Calculated properties

Task: estimate the ωB97M-V//r²SCAN+rVV10 result for Si2Cl6 on amorphous HfO2 with 6.7 OH/nm² (not dissociated, surface concentration 0.84E14 cm-2) (remark: not checked against measurements; one small patch, and a learned potential made the glass; at best metastable, as a reacted form is lower in r2SCAN+rVV10).
Answer: electronic adsorption energy ΔE_ads, exothermic negative -1.83 eV

Q: What does RPA@PBEsol//r²SCAN+rVV10 give for EtSH adsorbed on α-cristobalite SiO2(101) with 2.4 OSiMe3 and 2.4 OH per nm² (not dissociated, surface concentration 0.61E14 cm-2) (remark: not checked against measurements; one of several forms of this termination)?
A: The electronic adsorption energy ΔE_ads, exothermic negative is -0.35 eV.